Computed values

Task: estimate the r²SCAN+rVV10 result for a shorted capacitor of wurtzite Al0.67Sc0.33N (0001) between Ti-ended TiN(111) electrodes (8 cation planes thick, ordered alloy with zigzag chains of the rarer cation, rock-salt TiN strained to fit the film, single domain, with In in place of all the outermost cations at its top interface) (remark: not checked against measurements; the electrode is strained by up to 5.6%; an interface reacted; such voltages were far off in lab checks, mostly with the wrong sign).
Answer: built-in voltage (top electron barrier minus bottom, at zero displacement field) 0.47 V

Task: estimate the LDA on r²SCAN+rVV10 geometries result for an MFM capacitor at V = 0 (film: Pca21 Hf0.5Zr0.5O2 (001), both electrodes: W (110)) (8 cation planes thick, ordered alloy, bcc W strained to fit the film, single domain, polarization counted from cubic fluorite, with Si in place of all the outermost cations at its top interface) (remark: not checked against measurements; an interface reacted; such voltages were far off in lab checks, mostly with the wrong sign).
Answer: built-in voltage (top electron barrier minus bottom, at zero displacement field) -0.12 V